With BEEF-vdW, we obtain for Ni2Co2Ru3Fe (space group Fmm2, #42) (remark: doubtful: it includes the strain energy of another functional's geometry) an excess enthalpy over a mechanical mixture of Pmmm Ru2CoNi and Pmmm Fe2CoNi of 16.59 meV/atom.
With HSE06, we obtain for Ga6NP5 (space group P3m1, #156) a calculated largest energy gap near the Fermi level of 0.360 eV and a calculated occupied-unoccupied gap of 0.360 eV.
With optB88-vdW, we obtain for a neutral Zn vacancy in ZnPd6Zr (space group P4/mmm, #123) (periodic cell with 32 atoms) a density of states within about 0.4 eV of the Fermi energy of 0.697 states/eV per atom.
Calculations on a neutral Al vacancy (site 1 of 3) in Al3In2BAs6 (space group Cm, #8) (36-atom cell, chemical potentials of the pure elements) with LDA yield a formation energy E_f of 3.51 eV.